{"formula": "Al2SbAsO6", "sg": "R3", "xc": "rev-vdW-DF2", "density [g/cm³]": 4.28, "energy above competing phases [meV/atom]": 11}
{"formula": "orthorhombic ScTeI", "sg": "Pmmn, orthorhombic", "xc": "r2SCAN+rVV10", "density [g/cm³]": 4.93, "energy above competing phases [meV/atom]": 5, "cohesive energy [eV/atom]": 4.16}
{"formula": "LiNi2F6", "sg": "Cmmm", "xc": "r2SCAN+U", "density [g/cm³]": 4.25, "energy above competing phases [meV/atom]": 14, "states at Fermi level [per eV per atom]": 0.15}
{"formula": "rhombohedral CsBiBr6", "sg": "R-3, rhombohedral", "xc": "r2SCAN+rVV10", "density [g/cm³]": 4.96, "energy above competing phases [meV/atom]": 146, "cohesive energy [eV/atom]": 2.35}
{"formula": "cubic Cs2KRhF6", "sg": "Fm-3m, cubic", "xc": "r2SCAN+rVV10", "density [g/cm³]": 4.78, "energy above competing phases [meV/atom]": -55, "cohesive energy [eV/atom]": 4.07, "measured": "density = 4.59 g/cm³ (elpasolite, powder)"}
{"formula": "orthorhombic RbCuZrS3", "sg": "Cmcm, orthorhombic", "xc": "r2SCAN+rVV10", "density [g/cm³]": 4.19, "energy above competing phases [meV/atom]": -123, "cohesive energy [eV/atom]": 4.87}
{"formula": "FeZrCl6", "sg": "C2/c", "xc": "r2SCAN+U", "density [g/cm³]": 2.76, "energy above competing phases [meV/atom]": -4}
{"formula": "trigonal BaZnS2", "sg": "P3_121, trigonal", "xc": "r2SCAN", "density [g/cm³]": 4.09, "energy above competing phases [meV/atom]": 52, "cohesive energy [eV/atom]": 4.02}
{"formula": "rhombohedral CsLaSe2", "sg": "R-3m, rhombohedral", "xc": "r2SCAN+rVV10", "density [g/cm³]": 4.99, "energy above competing phases [meV/atom]": -126, "cohesive energy [eV/atom]": 4.70}
{"formula": "rhombohedral Sc5Hf2C2N5", "sg": "R-3m, rhombohedral", "case": "spin-unpolarized", "xc": "r2SCAN", "density [g/cm³]": 6.80, "cohesive energy [eV/atom]": 6.94, "states at Fermi level [per eV per atom]": 0.07}
{"formula": "NaRuO3", "sg": "Fd-3m", "xc": "r2SCAN", "density [g/cm³]": 4.45, "energy above competing phases [meV/atom]": 74, "cohesive energy [eV/atom]": 4.51}
{"formula": "Ba5V5O14", "sg": "P-3m1", "xc": "r2SCAN+U", "density [g/cm³]": 5.53, "energy above competing phases [meV/atom]": 1}
{"formula": "rhombohedral Ca3LuSb3", "sg": "R3c, rhombohedral", "xc": "r2SCAN+rVV10", "density [g/cm³]": 5.43, "cohesive energy [eV/atom]": 4.05}
{"formula": "tetragonal Zr2NbCu", "sg": "P4/nmm, tetragonal", "xc": "r2SCAN+rVV10", "density [g/cm³]": 7.48, "energy above competing phases [meV/atom]": 32, "cohesive energy [eV/atom]": 5.78, "states at Fermi level [per eV per atom]": 0.90}
{"formula": "orthorhombic PbGeO4", "sg": "Cmmm, orthorhombic", "xc": "r2SCAN", "density [g/cm³]": 8.21, "energy above competing phases [meV/atom]": 121, "cohesive energy [eV/atom]": 4.30}
{"formula": "scheelite-type AgIO4", "xc": "r2SCAN+rVV10", "density [g/cm³]": 5.99, "energy above competing phases [meV/atom]": 141, "cohesive energy [eV/atom]": 2.85, "measured": "density = 5.57 g/cm³"}
{"formula": "Cs3Zn4Sb5O18", "sg": "C2/m", "xc": "r2SCAN+rVV10", "density [g/cm³]": 4.87, "cohesive energy [eV/atom]": 4.15}
{"formula": "TlTe2", "sg": "Immm", "xc": "r2SCAN+rVV10", "density [g/cm³]": 7.52, "energy above competing phases [meV/atom]": 34, "cohesive energy [eV/atom]": 2.61, "states at Fermi level [per eV per atom]": 0.23}
{"formula": "cubic Cu3O4", "sg": "Pm-3n, cubic", "xc": "PBE", "density [g/cm³]": 5.61, "energy above competing phases [meV/atom]": 143, "cohesive energy [eV/atom]": 3.66, "states at Fermi level [per eV per atom]": 0.63}
{"formula": "orthorhombic LiIO4", "sg": "P2_12_12, orthorhombic", "xc": "r2SCAN", "density [g/cm³]": 5.03, "energy above competing phases [meV/atom]": 184, "cohesive energy [eV/atom]": 3.02}
{"formula": "rhombohedral K2NiH7", "sg": "R-3m, rhombohedral", "xc": "PBE", "density [g/cm³]": 1.80, "cohesive energy [eV/atom]": 2.42}
{"formula": "monoclinic Li2ZnSiO4", "sg": "Pc, monoclinic", "xc": "PBE", "density [g/cm³]": 3.37, "cohesive energy [eV/atom]": 4.96}
{"formula": "monoclinic NaCuO2", "sg": "C2/m, monoclinic", "xc": "r2SCAN+rVV10", "density [g/cm³]": 4.43, "energy above competing phases [meV/atom]": -87, "cohesive energy [eV/atom]": 3.93}
{"formula": "tetragonal LiMn2Ir4Si2", "sg": "I4/mmm, tetragonal", "xc": "r2SCAN", "density [g/cm³]": 11.69, "cohesive energy [eV/atom]": 5.61, "states at Fermi level [per eV per atom]": 0.461}